[r2SCAN] rhombohedral MnPtF₆ [No. 148], (101̄0) facet, 4.5 Å thick (remark: not the ground state): surface energy σ = 0.4 J m⁻²
[HISS] tetragonal HfTaGe [No. 139], (1 0 0) facet, 7.7 Å thick: N(E) within ~0.2 eV of EF = 0.648 states/eV per atom
[r2SCAN] monoclinic Pd₆Ag₅Sn [No. 10], neutral antisite palladium on the silver sublattice (PdAg) (next to 4 Ag and 8 Pd), 24 atoms per supercell: N(E) within ~0.4 eV of EF = 0.338 states/eV per atom
[r²SCAN+rVV10] orthorhombic TiFeSi [No. 62]: N(E) within ~0.4 eV of EF = 0.399 states/eV per atom